Computed values

## initially bare W(110), then modified (added F: 7.1 per nm²), recoil ejection of W from the surface, kick along the outward normal to the W atom, which has 10 W-W and 2 W-F bonds to the surface and lies 1.55 Å below the highest atom, 0.85 nm² cell at 0 K, one trajectory after a recoil of 11.98 eV
r2SCAN molecular dynamics results
net potential-energy increase ΔE_p after 169.57 fs: 9.84 eV
net potential-energy increase ΔE_p after 231.68 fs: 10.03 eV
net potential-energy increase ΔE_p after 316.67 fs: 9.91 eV

## perovskite CaTiO3 with 1 Bi_Ca and 1 Li_Ca substitutions in 8 formula units, lowest-energy configuration found, zero stress, space group Pm, pseudocubic axes with a ≤ b ≤ c
DFT-LDA results
remark: not checked against measurements; the perovskite cell's tilts and polarity may come from its cation order
avg. ∠M–X–M (X = anion linking MX₆ octahedra): 152.1 deg
maximum deviation from 90° of the angles between lattice vectors: 1.4 deg

## [Sc(C2H5O7P2)(H2O)4]⁰(aq), pentagonal bipyramidal, singlet, ligand bound by 3 phosphoryl O, protonated at alcohol O and phosphoryl O; ligand, in any protonation state: 1-hydroxyethane-1,1-diphosphonate
B3LYP-D4/C-PCM with no outer waters results
shortest Sc–O(phosphoryl) bond length: 2.061 Å
longest ligand Sc–O(phosphoryl) bond distance: 2.193 Å
shortest Sc–O(water) distance: 2.196 Å
maximum Sc–O(water) bond length: 2.268 Å

## aqueous reaction Si(OH)3-NH2 + HF2⁻ (Si–N scission, SiN_x cluster model), associative pathway, 4 additional explicit waters, etchant concentration 1 mol/L
ωB97M-V/C-PCM//B3LYP-D4 results
remark: this method missed its lab check; the change with temperature is unreliable; ωB97M-V's Si-N barriers are far below those from measured etch rates
log10 of the Eyring rate constant per bond (s⁻¹) at 80 °C and 1 M etchant: 7.0

## gas-phase dissociative electron attachment e⁻ + BMe2(CH2SiMe3) → BMe2⁻ + CH2SiMe3
CCSD(T)//ωB97X-D3(BJ) results
remark: not checked against measurements
0 K thermochemical limit for the reaction: 4.34 eV

## diamond cubic silicon, substitutional carbon atom adjacent to a substitutional carbon atom, N↑ − N↓ equivalent to 0 μB at q = 0 and 1 μB at q = -1
HSE results
remark: the spin is unsure; may be a broken-symmetry spin state; the pair isn't bound at some charges
mass-weighted lattice relaxation ΔQ between the 0 and -1 charge states: 0.83 amu^½ Å
largest atomic displacement between the 0 and -1 charge states: 0.10 Å

## the transition state of the gas-phase oxidative addition Mo(CH2CHCH2)Cp(CO) + CH4 → MoH(CH2CHCH2)(CH3)Cp(CO), singlet path
ωB97X-D3(BJ) results
imaginary-mode wavenumber (magnitude): 928 cm^-1
bond length d_C–H of the additional bond between the two reacting species: 1.79 Å
order of the additional carbon-hydrogen bond between the two reacting species from Mayer analysis: 0.14
sum of Hirshfeld charges on the atoms of the first reactant: 0.08 e

## amorphous 3:2:1 indium-gallium-zinc oxide, O atom (bonded to 1 In and 2 Ga; to 2 In and 2 Ga without the defect; 2.20 Å from the defect) at interstitial H (charge -1; as a hydroxyl; nearest metals Zn at 2.4 Å, Zn at 2.6 Å, Ga at 2.7 Å, In at 2.7 Å and In at 3.0 Å)
r²SCAN results
remark: not checked against measurements; a learned potential made the glass; metals trap two of the electrons, and in HSE06 such forms are almost never as stable as charge +1; includes a lasting rearrangement of the glass; without the cell's charged background, about 0.2 eV higher per unit of positive charge; with the core hole its sign may differ
O 1s binding energy shift without final-state effects, relative to the O average in the defect-free film: -0.08 eV
O 1s binding energy shift in the initial-state approximation, relative to the same atom without the defect: -0.32 eV